Relaxed structures from a DFT study of Ga on Si's site near the interface of Si3N4 on the polar faces of Al0.25Ga0.75N

They can include metastable forms and reference structures, such as a clean host or a free molecule. Learned potentials proposed many of the starting structures, and made any amorphous part.

A periodic cell (Al20Ga56H21N146Si49, net moment 1 μB), relaxed in r2SCAN:
292
Lattice="11.4786 0 0 -0.4415 11.4701 0 -0.3003 -0.2072 23.7841" pbc="T T T"
H 7.224 10.327 0.034
N 10.198 1.209 0.482
N 0.046 6.636 0.547
N 9.175 4.412 0.685
N 6.988 1.985 0.785
N 3.83 2.724 0.839
N 0.751 3.527 0.842
N 6.089 5.032 0.77
N 2.124 8.904 0.836
N 10.56 9.686 0.815
N 4.293 11.093 0.794
N 1.632 0.423 0.943
N 3.101 5.811 0.945
N 8.301 7.374 0.92
N 5.241 8.049 0.908
N 7.46 10.429 1.012
Ga 8.74 2.501 1.242
Ga 10.139 7.862 1.326
Al 9.245 10.972 1.305
Ga 6.529 0.286 1.43
Ga 3.352 0.904 1.441
Al 0.402 1.684 1.355
Ga 5.686 3.195 1.396
Ga 10.952 4.877 1.399
Ga 7.835 5.576 1.444
Al 4.764 6.275 1.446
Ga 1.793 7.056 1.373
Al 0.837 10.193 1.405
Ga 2.577 4.104 1.456
Ga 6.984 8.636 1.541
Ga 3.899 9.337 1.494
N 9.224 10.938 3.225
N 0.356 1.756 3.27
N 8.788 2.515 3.25
N 10.964 4.847 3.311
N 10.101 7.843 3.287
N 0.859 10.077 3.317
N 6.523 0.209 3.374
N 3.486 0.958 3.386
N 5.66 3.323 3.355
N 2.574 4.059 3.403
N 7.824 5.548 3.366
N 4.823 6.331 3.368
N 1.735 7.114 3.369
N 6.945 8.614 3.449
N 3.894 9.322 3.419
Ga 1.68 0.445 3.915
Ga 10.095 1.241 3.935
Ga 6.995 2.015 3.928
Ga 9.201 4.286 3.945
Al 3.041 5.83 3.918
Ga 10.544 9.65 3.92
Ga 3.9 2.756 3.984
Ga 0.803 3.518 3.961
Al 6.085 5.058 3.968
Ga -0.034 6.61 3.985
Ga 8.331 7.344 3.969
Al 5.214 8.079 4.009
Al 2.134 8.857 3.99
Ga 7.453 10.435 3.962
Ga 4.339 11.145 4.03
N 2.997 5.84 5.845
N 1.691 0.456 5.887
N 10.095 1.223 5.887
N 6.986 1.955 5.898
N 3.893 2.747 5.926
N 0.774 3.54 5.915
N 9.252 4.296 5.894
N 6.104 5.04 5.854
N -0.031 6.555 5.935
N 8.335 7.357 5.905
N 5.189 8.126 5.888
N 2.161 8.85 5.892
N 10.534 9.649 5.872
N 7.42 10.453 5.914
N 4.366 11.126 5.982
Al 6.545 0.209 6.524
Ga 0.382 1.733 6.55
Ga 8.761 2.494 6.502
Ga 5.667 3.255 6.524
Ga 2.568 4.047 6.515
Al 10.982 4.798 6.511
Ga 7.873 5.554 6.485
Ga 4.772 6.317 6.51
Al 1.721 7.092 6.483
Ga 10.113 7.871 6.521
Ga 6.975 8.641 6.494
Al 3.89 9.362 6.517
Ga 0.828 10.141 6.541
Ga 9.208 10.912 6.534
Ga 3.45 0.96 6.556
N 6.535 0.208 8.428
N 8.759 2.493 8.443
N 10.994 4.782 8.406
N 7.827 5.545 8.419
N 1.729 7.088 8.373
N 6.943 8.619 8.437
N 3.919 9.322 8.406
N 3.418 0.994 8.52
N 0.415 1.692 8.521
N 5.628 3.275 8.483
N 2.611 3.997 8.479
N 4.825 6.308 8.47
N 10.108 7.904 8.462
N 0.844 10.183 8.512
N 9.209 10.906 8.485
Ga 9.201 4.303 9.011
Al 6.108 5.024 9.032
Ga -0.037 6.594 9.01
Ga 8.314 7.354 8.998
Al 5.221 8.085 9.02
Ga 10.086 1.225 9.102
Ga 6.982 1.991 9.076
Al 3.897 2.746 9.091
Ga 0.839 3.507 9.12
Ga 3.019 5.805 9.078
Ga 2.151 8.851 9.103
Ga 7.426 10.399 9.078
Ga 4.306 11.126 9.056
Al 1.713 0.444 9.16
Ga 10.556 9.686 9.179
N 9.202 4.299 10.93
N 6.132 4.989 10.924
N -0.008 6.627 10.929
N 8.344 7.371 10.902
N 5.206 8.077 10.906
N 10.069 1.282 11.046
N 7.042 1.978 11.046
N 3.904 2.751 10.999
N 2.965 5.822 11.036
N 7.425 10.4 11.04
N 4.257 11.038 10.995
N 1.677 0.44 11.082
N 0.823 3.483 11.126
N 2.173 8.796 11.071
N 10.552 9.745 11.195
Ga 10.967 4.859 11.511
Ga 4.79 6.26 11.528
Ga 6.461 0.165 11.568
Al 0.349 1.695 11.648
Al 8.79 2.57 11.564
Ga 5.676 3.222 11.605
Ga 7.869 5.608 11.554
Ga 10.103 7.884 11.576
Ga 6.984 8.58 11.562
Al 3.921 9.257 11.599
Ga 3.465 0.946 11.705
Ga 2.609 4.036 11.748
Al 1.67 7.061 11.664
Ga 9.124 11.013 11.752
Ga 0.931 10.104 11.86
H 0.238 1.528 13.23
H 3.643 1.112 13.276
N 6.095 0.061 13.394
N 8.953 2.933 13.368
N 10.796 5.185 13.436
N 4.983 6.09 13.422
N 6.977 8.242 13.438
N 8.07 5.74 13.456
N 1.415 7.116 13.542
N 10.011 7.783 13.453
N 4.036 8.688 13.533
N 5.58 3.143 13.73
N 2.984 4.243 13.688
N 9.014 -0.005 13.797
N 1.538 9.81 13.816
H 6.561 3.386 13.921
H -0.022 4.513 13.854
Si 9.149 4.552 13.915
H 4.255 9.609 13.949
Si 8.413 7.379 13.993
Si 5.469 7.611 14.036
Si -0.206 6.82 14.11
Si 4.613 4.652 14.231
H 0.458 2.67 14.305
Si 2.371 8.337 14.32
Si 5.638 1.361 14.447
H 9.303 10.962 14.354
Si 6.94 11.195 14.475
Si 8.848 1.72 14.555
N 0.546 3.415 15.011
N 7.27 1.415 15.139
Si 0.878 10.603 15.111
Si 2.142 3.947 15.168
N 1.516 0.812 15.364
N 10.656 10.658 15.536
N 9.199 4.333 15.589
N 3.321 2.787 15.736
N 5.575 7.557 15.707
N 8.574 7.713 15.661
N 6.489 10.222 15.737
N 4.643 0.519 15.751
N 10.097 1.852 15.763
N -0.325 6.777 15.869
Si 10.604 3.476 16.037
N 4.747 4.819 15.958
N 2.763 8.059 16.018
Si -0.114 0.813 16.14
Si 3.015 1.181 16.117
H 9.013 5.14 16.17
N 1.982 5.277 16.272
Ga 7.072 8.526 16.311
Si 9.84 7.55 16.738
Si 4.349 7.941 16.727
N 1.273 10.051 16.758
Si 5.261 10.87 16.76
H 6.443 2.059 16.938
Si 4.569 3.345 16.861
Si 0.518 5.762 17.025
Si 3.482 5.409 17.074
Si -0.382 10.203 17.158
N 4.221 9.594 17.367
N 11.086 4.214 17.476
Si 2.493 9.181 17.455
N 5.71 2.355 17.589
H 6.822 6.067 17.724
N 2.594 1.372 17.773
N 10.302 8.909 17.793
N -0.152 0.327 17.865
N 6.854 0.109 18.048
N 9.424 6.43 17.965
N 4.058 6.722 17.968
H 1.963 0.664 18.126
N 3.511 4 18.053
N 7.136 8.755 18.144
H 8.739 2.151 18.532
N 0.617 6.75 18.46
Si 7.942 6.022 18.675
Si 2.674 2.735 18.805
Si 7.365 10.344 18.78
Si 10.062 3.9 18.917
Si 5.932 1.263 19.029
N 9.646 2.217 18.989
N 8.36 4.441 19.206
Si 10.578 6.52 19.249
N 2.11 8.858 19.196
Si 10.356 0.691 19.289
N 8.981 10.681 19.383
Si 10.103 9.299 19.496
Si 6.522 8.14 19.64
Si 4.285 6.304 19.696
N 4.982 -0.057 19.833
N 1.301 3.036 19.825
Si 1.616 7.277 19.805
N 10.939 4.981 19.947
N 3.812 2.31 19.987
N 5.424 4.91 20.021
N 2.573 5.864 20.138
N 6.404 2.486 20.234
N 7.501 6.847 20.161
N 9.905 7.779 20.192
N 4.9 7.932 20.172
N 6.626 9.785 20.242
Si 7.115 4.059 20.3
N 2.142 0.332 20.358
N -0.026 9.895 20.45
Si 1.716 10.074 20.437
Si 1.132 4.662 20.48
Si 4.899 3.377 20.617
Si 3.773 0.748 20.662
Si 4.791 9.747 20.694
Si 1.127 1.603 20.914
N 10.989 0.947 21.008
H -0.391 10.702 20.972
Si 8.704 7.381 21.349
N 0.715 7.375 21.426
H 0.172 8.24 21.381
N 3.131 9.894 21.545
Si 7.263 10.107 21.819
N 8.368 0.298 22.039
N 7.351 4.324 22.044
N 0.785 4.836 22.195
N 9.558 6.034 22.233
N 8.217 8.757 22.208
N 4.065 0.953 22.342
N 4.51 3.655 22.273
N 5.522 10.154 22.315
H 7.567 0.847 22.376
Si 9.81 1.267 22.383
N 1.668 2.304 22.399
N 10.111 3.045 22.386
H 5.475 6.148 22.398
Si -0.154 6.248 22.51
Si 8.96 4.412 22.695
Si 5.768 4.758 22.8
Si 4.038 10.84 22.83
Si 3.421 2.425 22.902
Si 0.371 3.357 22.902
H 1.902 8.675 23.598
H 10.199 9.451 23.575
H 7.942 7.333 23.694
H 4.971 7.906 23.671

A periodic cell (Al20Ga56H21N146Si49, charge +1), relaxed in HSE06:
292
Lattice="11.4786 0 0 -0.4415 11.4701 0 -0.3003 -0.2072 23.7841" pbc="T T T"
H 7.312 10.273 0.045
N 10.198 1.18 0.48
N 0.052 6.613 0.557
N 9.19 4.393 0.688
N 4.286 11.108 0.719
N 7.007 1.961 0.779
N 3.857 2.667 0.754
N 0.769 3.489 0.839
N 6.113 5.017 0.79
N 2.13 8.886 0.845
N 10.566 9.663 0.834
N 1.632 0.396 0.944
N 8.314 7.362 0.931
N 5.252 8.035 0.937
N 3.12 5.79 0.952
N 7.481 10.405 1.028
Ga 8.75 2.487 1.256
Al 9.259 10.953 1.338
Ga 6.545 0.264 1.423
Ga 3.352 0.894 1.426
Al 0.407 1.657 1.365
Ga 5.695 3.168 1.381
Ga 2.611 4.065 1.422
Ga 10.973 4.848 1.403
Ga 1.808 7.031 1.386
Ga 10.149 7.842 1.352
Al 0.841 10.173 1.429
Ga 7.855 5.562 1.464
Al 4.775 6.258 1.47
Ga 3.908 9.342 1.475
Ga 6.997 8.617 1.57
N 9.233 10.929 3.249
N 0.361 1.745 3.275
N 8.795 2.509 3.257
N 5.666 3.312 3.343
N 10.974 4.836 3.312
N 10.107 7.833 3.306
N 0.865 10.066 3.333
N 6.527 0.198 3.366
N 3.495 0.95 3.37
N 2.59 4.041 3.378
N 7.836 5.541 3.381
N 4.832 6.322 3.384
N 1.743 7.102 3.375
N 3.904 9.324 3.404
N 6.955 8.606 3.471
Ga 1.692 0.438 3.917
Ga 10.102 1.235 3.947
Ga 6.999 2.007 3.927
Al 3.049 5.816 3.92
Ga 10.551 9.639 3.943
Ga 3.91 2.748 3.982
Ga 0.818 3.512 3.956
Ga 9.212 4.281 3.958
Al 6.095 5.047 3.978
Ga -0.025 6.6 3.997
Ga 8.337 7.335 3.996
Al 5.217 8.076 4.018
Al 2.148 8.848 3.994
Ga 7.455 10.43 3.978
Ga 4.345 11.14 4.033
N 3.003 5.84 5.849
N 1.697 0.459 5.886
N 10.097 1.228 5.897
N 6.986 1.957 5.897
N 3.897 2.749 5.922
N 0.782 3.547 5.911
N 9.254 4.303 5.906
N 6.11 5.042 5.866
N -0.03 6.56 5.946
N 8.335 7.362 5.93
N 5.193 8.131 5.899
N 2.17 8.85 5.896
N 10.534 9.649 5.892
N 7.421 10.457 5.93
N 4.368 11.128 5.985
Al 6.545 0.215 6.533
Ga 0.39 1.741 6.544
Ga 8.759 2.502 6.504
Ga 5.666 3.258 6.529
Ga 2.574 4.05 6.521
Al 10.988 4.802 6.521
Ga 7.875 5.56 6.508
Ga 4.776 6.322 6.519
Al 1.725 7.093 6.489
Ga 10.113 7.872 6.544
Ga 6.974 8.647 6.514
Al 3.895 9.364 6.528
Ga 0.835 10.145 6.542
Ga 9.21 10.918 6.548
Ga 3.452 0.967 6.558
N 6.528 0.225 8.441
N 8.748 2.515 8.443
N 10.993 4.797 8.417
N 1.724 7.101 8.381
N 3.92 9.329 8.422
N 3.417 1.009 8.519
N 0.42 1.713 8.509
N 5.626 3.289 8.486
N 2.617 4.014 8.482
N 7.826 5.568 8.451
N 4.83 6.329 8.487
N 10.097 7.913 8.489
N 6.943 8.64 8.467
N 0.843 10.194 8.513
N 9.205 10.925 8.505
Ga 9.202 4.316 9.021
Al 6.101 5.032 9.05
Ga -0.039 6.608 9.026
Ga 8.306 7.375 9.037
Al 5.224 8.102 9.044
Ga 10.091 1.261 9.081
Ga 6.976 2.013 9.08
Al 3.897 2.76 9.107
Ga 0.848 3.525 9.121
Ga 3.02 5.822 9.085
Ga 2.147 8.863 9.109
Ga 7.417 10.426 9.089
Ga 4.294 11.141 9.055
Al 1.709 0.46 9.153
Ga 10.559 9.699 9.183
N 9.195 4.325 10.947
N 6.119 4.992 10.945
N 10.076 1.347 11.012
N 3.903 2.764 11.014
N 2.969 5.859 11.034
N -0.021 6.654 10.951
N 8.319 7.415 10.971
N 5.227 8.111 10.957
N 4.231 11.056 10.992
N 1.658 0.457 11.068
N 7.031 1.996 11.053
N 0.829 3.52 11.117
N 2.164 8.818 11.082
N 7.41 10.455 11.079
N 10.548 9.765 11.198
Ga 10.969 4.875 11.518
Ga 4.787 6.278 11.54
Ga 6.403 0.217 11.56
Al 0.355 1.736 11.626
Al 8.777 2.593 11.57
Ga 7.853 5.617 11.551
Ga 10.106 7.914 11.614
Ga 6.986 8.652 11.578
Al 3.904 9.283 11.606
Ga 3.433 0.97 11.719
Ga 5.663 3.219 11.654
Al 1.669 7.081 11.677
Ga 9.161 11.082 11.693
Ga 2.612 4.072 11.775
Ga 0.925 10.134 11.861
H 0.239 1.555 13.208
H 3.537 1.065 13.296
N 6.014 0.072 13.41
N 8.862 2.959 13.394
N 10.78 5.189 13.446
N 5.06 6.112 13.424
N 8.054 5.778 13.452
N 10.028 7.805 13.504
N 9.108 0.128 13.627
N 2.983 4.306 13.648
N 1.406 7.143 13.554
N 4.006 8.705 13.564
N 6.996 8.401 13.652
N 5.604 3.1 13.819
N 1.519 9.836 13.842
H -0.042 4.512 13.866
Si 9.124 4.573 13.92
H 6.587 3.351 13.975
H 4.223 9.625 13.975
Si -0.188 6.813 14.129
Si 8.481 7.332 14.061
Si 5.369 7.609 14.108
Si 4.587 4.659 14.202
H 9.319 11.024 14.204
Si 7.03 11.131 14.203
H 0.475 2.669 14.31
Si 2.335 8.364 14.339
Si 8.879 1.698 14.537
Si 5.651 1.261 14.622
N 7.112 9.52 14.631
N 0.575 3.422 15.001
Si 2.196 3.94 15.112
Si 0.849 10.614 15.138
N 7.353 1.143 15.188
N 1.479 0.818 15.42
N 10.614 10.67 15.533
N 9.21 4.346 15.591
N 3.391 2.775 15.696
N 8.56 7.492 15.737
N 10.1 1.875 15.758
N 5.521 7.673 15.764
N 4.71 4.901 15.914
N -0.294 6.76 15.889
N 4.596 0.503 15.996
Si 10.629 3.492 16.013
N 2.745 8.086 16.048
Si -0.144 0.813 16.162
Si 2.95 1.256 16.181
H 9.039 5.162 16.162
N 1.976 5.245 16.278
Ga 7.119 8.507 16.271
H 6.652 2.318 16.703
Si 4.595 3.41 16.773
Si 9.867 7.489 16.762
Si 4.31 7.995 16.808
N 1.197 10.03 16.788
Si 3.476 5.431 17.04
Si 0.523 5.718 17.035
Si -0.462 10.188 17.148
N 5.961 2.62 17.392
N 11.078 4.192 17.482
Si 2.369 9.107 17.485
Si 4.719 11.147 17.539
N 4.102 9.561 17.57
H 6.842 6.081 17.685
N 2.438 1.507 17.793
N 10.24 8.89 17.798
N -0.236 0.29 17.879
N 6.919 0.156 17.987
N 3.586 4.031 18.045
N 9.457 6.387 17.988
N 4.033 6.723 17.991
N 7.041 8.841 18.084
H 1.799 0.814 18.158
H 8.91 2.116 18.27
N 0.617 6.709 18.472
Si 7.962 5.99 18.639
Si 6.128 1.57 18.786
Si 2.614 2.858 18.796
Si 7.299 10.381 18.806
Si 10.069 3.878 18.928
N 9.621 2.194 18.994
N 4.796 0.454 19.078
N 8.356 4.429 19.207
N 2.047 8.788 19.219
Si 10.318 0.668 19.32
Si 10.585 6.495 19.268
N 8.916 10.647 19.442
Si 10.083 9.281 19.506
Si 6.501 8.109 19.562
Si 4.246 6.173 19.669
N 1.185 3.03 19.794
Si 1.597 7.211 19.829
N 5.438 4.917 20.038
N 10.911 4.966 19.974
N 3.602 2.509 20.138
N 7.519 6.861 20.09
N 6.374 2.547 20.167
N 2.551 5.795 20.154
N 4.918 7.737 20.224
N 9.926 7.76 20.205
N 6.444 9.768 20.234
N 2.175 0.296 20.308
Si 7.107 4.118 20.309
Si 3.796 0.853 20.398
Si 1.704 10.049 20.388
Si 1.083 4.624 20.508
N -0.035 9.889 20.452
Si 4.881 3.406 20.625
Si 1.134 1.583 20.877
N 10.985 0.917 21.008
Si 4.785 9.255 20.995
H -0.392 10.697 20.972
Si 8.706 7.352 21.326
N 0.716 7.332 21.439
H 0.167 8.19 21.372
N 3.208 9.854 21.452
Si 7.253 10.075 21.788
N 7.367 4.319 22.043
N 8.339 0.257 22.056
N 4.198 0.923 22.11
N 8.186 8.727 22.145
N 0.769 4.797 22.216
N 9.551 6.018 22.236
N 4.582 3.632 22.294
Si 9.807 1.231 22.401
N 1.688 2.257 22.369
N 10.115 3.006 22.392
H 5.497 6.128 22.416
N 5.532 9.98 22.413
H 7.569 0.793 22.474
Si -0.162 6.214 22.532
Si 8.976 4.386 22.703
Si 3.47 2.373 22.8
Si 5.8 4.743 22.829
Si 4.082 10.861 22.76
Si 0.383 3.302 22.905
H 1.873 8.652 23.61
H 10.223 9.444 23.597
H 7.956 7.302 23.706
H 5.011 7.868 23.706

A periodic cell (Al20Ga56H21N146Si49, charge -1), relaxed in HSE06:
292
Lattice="11.4786 0 0 -0.4415 11.4701 0 -0.3003 -0.2072 23.7841" pbc="T T T"
H 7.249 10.333 0.035
N 10.2 1.21 0.484
N 0.043 6.637 0.541
N 9.175 4.412 0.683
N 6.991 1.986 0.808
N 3.831 2.724 0.834
N 0.752 3.528 0.84
N 6.091 5.033 0.764
N 2.123 8.907 0.843
N 10.561 9.688 0.825
N 4.296 11.087 0.789
N 8.305 7.378 0.921
N 5.242 8.049 0.914
N 1.634 0.423 0.962
N 3.101 5.814 0.967
N 7.465 10.429 1.015
Ga 8.745 2.502 1.242
Ga 10.141 7.862 1.328
Al 9.248 10.976 1.313
Ga 6.53 0.282 1.428
Ga 3.36 0.904 1.436
Al 0.404 1.686 1.357
Ga 5.686 3.199 1.392
Ga 10.953 4.878 1.391
Ga 7.834 5.578 1.437
Al 4.766 6.274 1.448
Ga 1.788 7.058 1.372
Al 0.837 10.195 1.419
Ga 2.578 4.101 1.454
Ga 6.987 8.636 1.543
Ga 3.899 9.336 1.496
N 9.226 10.94 3.232
N 0.357 1.76 3.273
N 8.792 2.518 3.251
N 10.964 4.85 3.305
N 10.102 7.844 3.289
N 0.86 10.078 3.326
N 6.524 0.209 3.375
N 3.491 0.96 3.383
N 5.661 3.326 3.353
N 2.575 4.059 3.401
N 7.826 5.55 3.362
N 4.828 6.333 3.37
N 1.733 7.117 3.369
N 3.896 9.324 3.42
N 6.948 8.616 3.45
Ga 1.685 0.45 3.913
Ga 10.097 1.244 3.937
Ga 6.997 2.018 3.923
Ga 9.203 4.289 3.944
Al 3.042 5.833 3.912
Ga 10.545 9.65 3.926
Ga 3.903 2.759 3.984
Ga 0.803 3.524 3.96
Al 6.089 5.059 3.968
Ga -0.033 6.611 3.987
Ga 8.331 7.345 3.972
Al 5.215 8.082 4.011
Al 2.138 8.857 3.994
Ga 7.452 10.438 3.966
Ga 4.342 11.147 4.033
N 3 5.843 5.838
N 1.693 0.46 5.885
N 10.097 1.225 5.888
N 6.988 1.958 5.894
N 3.894 2.75 5.923
N 0.776 3.543 5.912
N 9.253 4.299 5.892
N 6.107 5.043 5.851
N -0.031 6.559 5.934
N 8.336 7.361 5.906
N 5.192 8.13 5.887
N 2.164 8.853 5.892
N 10.535 9.652 5.875
N 7.422 10.456 5.915
N 4.368 11.13 5.981
Al 6.548 0.213 6.528
Ga 8.762 2.497 6.505
Ga 5.668 3.258 6.525
Ga 2.57 4.051 6.515
Al 10.985 4.8 6.514
Ga 7.875 5.557 6.488
Ga 4.774 6.32 6.508
Al 1.724 7.094 6.483
Ga 10.114 7.874 6.528
Ga 6.976 8.645 6.5
Al 3.894 9.364 6.519
Ga 0.83 10.146 6.543
Ga 9.21 10.915 6.541
Ga 3.452 0.965 6.559
Ga 0.385 1.737 6.551
N 6.537 0.213 8.429
N 8.759 2.497 8.441
N 10.996 4.785 8.404
N 7.83 5.549 8.418
N 1.73 7.093 8.368
N 6.945 8.624 8.438
N 3.922 9.326 8.404
N 3.422 0.998 8.517
N 0.416 1.696 8.517
N 5.63 3.28 8.476
N 2.612 4.003 8.471
N 4.828 6.313 8.462
N 10.109 7.908 8.464
N 0.844 10.187 8.51
N 9.209 10.909 8.488
Ga 9.204 4.305 9.016
Al 6.109 5.028 9.037
Ga -0.034 6.597 9.013
Ga 8.315 7.356 9.006
Al 5.223 8.087 9.024
Ga 10.087 1.229 9.104
Ga 6.982 1.998 9.084
Al 3.898 2.755 9.098
Ga 0.846 3.511 9.125
Ga 3.022 5.81 9.082
Ga 2.154 8.855 9.106
Ga 7.424 10.404 9.089
Ga 4.309 11.13 9.061
Al 1.715 0.448 9.161
Ga 10.558 9.691 9.191
N 9.206 4.303 10.931
N 6.133 4.991 10.919
N -0.007 6.63 10.928
N 8.346 7.375 10.905
N 5.21 8.081 10.905
N 10.068 1.285 11.042
N 7.041 1.984 11.045
N 3.904 2.76 10.993
N 2.964 5.833 11.022
N 7.423 10.405 11.048
N 4.261 11.042 10.995
N 1.679 0.442 11.073
N 0.824 3.487 11.115
N 2.174 8.804 11.067
N 10.552 9.751 11.201
Ga 10.975 4.859 11.518
Ga 4.786 6.261 11.538
Ga 6.459 0.175 11.585
Al 0.353 1.699 11.639
Al 8.791 2.574 11.566
Ga 5.669 3.228 11.624
Ga 7.867 5.608 11.56
Ga 10.106 7.885 11.585
Ga 6.985 8.58 11.574
Al 3.924 9.258 11.602
Ga 3.465 0.959 11.7
Al 1.675 7.066 11.669
Ga 2.606 4.052 11.783
Ga 9.121 11.022 11.763
Ga 0.936 10.11 11.87
H 0.246 1.501 13.216
H 3.632 1.111 13.276
N 6.081 0.087 13.406
N 8.969 2.934 13.365
N 10.819 5.179 13.441
N 5.004 6.081 13.415
N 6.984 8.229 13.441
N 8.092 5.734 13.452
N 1.404 7.148 13.534
N 10.014 7.778 13.457
N 4.041 8.684 13.531
N 5.56 3.149 13.717
N 2.943 4.272 13.659
N 8.999 0.013 13.806
N 1.549 9.829 13.817
H 6.528 3.405 13.937
H -0.001 4.512 13.867
Si 9.171 4.551 13.909
H 4.268 9.6 13.949
Si 8.417 7.369 13.995
Si 5.475 7.588 14.034
Si -0.198 6.822 14.109
Si 4.547 4.655 14.209
H 0.46 2.646 14.323
Si 2.374 8.347 14.315
H 9.282 10.981 14.366
Si 5.605 1.384 14.466
Si 6.921 11.226 14.491
Si 8.839 1.736 14.565
N 0.56 3.391 15.02
N 7.257 1.44 15.144
Si 2.18 3.904 15.133
Si 0.886 10.608 15.118
N 1.513 0.812 15.385
N 10.661 10.656 15.538
N 9.217 4.323 15.58
N 3.364 2.741 15.711
N 5.577 7.558 15.704
N 8.575 7.704 15.663
N 6.498 10.235 15.743
N 4.642 0.495 15.771
N 10.097 1.847 15.768
N 4.711 4.813 15.946
N -0.325 6.766 15.868
Si 10.62 3.467 16.031
N 2.761 8.061 16.013
Si -0.109 0.811 16.143
Si 3.014 1.183 16.147
H 9.024 5.123 16.166
N 1.972 5.241 16.268
Ga 7.071 8.534 16.295
Si 9.844 7.539 16.734
Si 4.349 7.931 16.719
Si 4.537 3.329 16.844
N 1.274 10.047 16.762
Si 5.259 10.863 16.758
H 6.415 2.041 16.935
Si 0.52 5.741 17.015
Si 3.468 5.39 17.065
Si -0.38 10.198 17.155
Si 2.501 9.173 17.443
N 4.226 9.579 17.372
N 11.075 4.21 17.477
N 5.691 2.35 17.591
H 6.817 6.072 17.732
N 2.585 1.364 17.797
N 10.305 8.9 17.789
N -0.163 0.316 17.866
N 9.425 6.422 17.965
N 4.042 6.713 17.961
N 6.847 0.108 18.055
N 3.514 4.001 18.071
N 7.14 8.755 18.14
H 2.025 0.627 18.197
H 8.746 2.15 18.536
N 0.617 6.738 18.454
Si 7.944 6.023 18.675
Si 2.676 2.736 18.805
Si 7.36 10.344 18.774
Si 10.061 3.902 18.913
Si 5.92 1.268 19.017
N 9.648 2.218 18.997
N 8.358 4.443 19.211
Si 10.58 6.517 19.243
N 2.11 8.852 19.193
Si 10.356 0.686 19.286
N 8.978 10.677 19.384
Si 10.101 9.296 19.484
Si 6.518 8.137 19.628
Si 4.277 6.299 19.677
N 4.981 -0.057 19.838
N 1.3 3.037 19.832
Si 1.614 7.27 19.791
N 10.938 4.981 19.949
N 3.796 2.306 20.01
N 5.424 4.915 20.042
N 2.569 5.865 20.144
N 6.393 2.494 20.229
N 7.499 6.847 20.159
N 9.904 7.777 20.188
N 4.898 7.93 20.161
N 6.623 9.78 20.238
Si 7.102 4.068 20.295
N 2.138 0.323 20.372
N -0.026 9.892 20.44
Si 1.717 10.066 20.43
Si 1.133 4.666 20.474
Si 4.894 3.374 20.613
Si 3.77 0.74 20.668
Si 4.791 9.748 20.683
Si 1.13 1.607 20.91
N 10.991 0.944 21.012
H -0.388 10.699 20.958
Si 8.7 7.379 21.339
N 0.703 7.368 21.412
H 0.153 8.225 21.353
N 3.136 9.894 21.539
Si 7.264 10.097 21.81
N 8.377 0.284 22.049
N 7.35 4.322 22.042
N 0.781 4.833 22.193
N 9.553 6.032 22.231
N 8.211 8.747 22.209
N 4.062 0.945 22.349
N 4.512 3.649 22.276
N 5.526 10.149 22.308
H 7.572 0.838 22.358
Si 9.816 1.261 22.38
N 1.667 2.302 22.403
N 10.11 3.04 22.394
H 5.47 6.148 22.4
Si -0.162 6.242 22.495
Si 8.959 4.41 22.69
Si 5.767 4.755 22.788
Si 4.042 10.834 22.82
Si 3.421 2.422 22.895
Si 0.369 3.354 22.898
H 1.894 8.688 23.607
H 10.206 9.459 23.587
H 7.952 7.346 23.696
H 4.973 7.901 23.679
